HSE06 on r2SCAN geometries run on a-InGaZnO4 model prepared by cooling at 270 K/ps, O atom (bonded to 1 In, 1 Ga and 2 Zn; 2.87 Å from the defect) at interstitial H (charge +1; as a hydroxyl; nearest metals Zn at 2.5 Å, Ga at 2.6 Å, In at 2.6 Å, Zn at 2.9 Å and In at 3.1 Å) (remark: such values missed their lab check; a learned potential made the glass) finished: ¹⁷O quadrupolar coupling constant C_Q = 2.64 MHz
scalar-relativistic r2SCAN run on isolated neutral O–Ne atom pair, most stable electronic state found finished: energy of the HOMO with the atoms 0.7 Å apart = -2.23 eV, energy of the HOMO with the atoms 0.8 Å apart = -3.36 eV, energy of the HOMO with the atoms 0.9 Å apart = -4.43 eV, energy of the HOMO with the atoms 1 Å apart = -5.27 eV, energy of the HOMO with the atoms 1.1 Å apart = -5.92 eV, energy of the HOMO with the atoms 1.2 Å apart = -6.42 eV
r2SCAN on r2SCAN+rVV10 geometries run on Co replacing Zn at the 180° (21-30) DW in wurtzite-phase ZnO, IDB* wall with one kink per 2.5 unit cells, moving by kink propagation, q = 0, wall area per defect 89 Å² (remark: not checked against measurements) finished: binding energy between defect and domain wall, Eb > 0 for attraction = 0.009 eV, abs(E_domain 1 − E_domain 2) of the defect = 0.000 eV
CCSD(T)//ωB97X-D3(BJ) run on dissociative (e,2e) reaction of gas-phase IrCl2Br leading to neutral IrCl2 and the Br⁺ ion (remark: not checked against measurements) finished: minimum energy thermochemically required for the reaction at 0 K = 13.64 eV
CCSD(T)//ωB97X-D3(BJ) run on gaseous ZnMe(iPr), name: isopropyl(methyl)zinc (remark: not checked against measurements) finished: adiabatic IE = 8.13 eV
r2SCAN+rVV10 run on clean Si(001)-2×1, strained by −1.5% in its plane, reaction SiHCl3(g) → SiHCl2* + Cl* (dissociative adsorption; the two halves go to the two atoms of one dimer) at whichever two nearby dimer atoms give the lowest path (bare Si and bare Si), 2.29 nm² cell (remark: not checked against measurements) finished: E_ads of the unreacted molecule (negative = bound) = -0.41 eV, E_rxn (product vs. separated reactants) = -2.42 eV
B2GP-PLYP-D3(BJ)//ωB97X-D3(BJ) run on gas-phase dissociative ionization e⁻ + Zr(OiPr)2 → Zr(OiPr) + OiPr⁺ (rearranged) + 2 e⁻ (remark: not checked against measurements; a ground state's spin is unsure; spin-contaminated) finished: minimum energy thermochemically required for the reaction at 0 K = 10.66 eV
CCSD(T)//ωB97X-D3(BJ) run on gas-phase dissociative electron attachment e⁻ + MoO2EtCl → MoO2Et + Cl⁻ (remark: not checked against measurements; some of this molecule's thresholds have a large triples correction) finished: minimum energy thermochemically required for the reaction at 0 K = 0.80 eV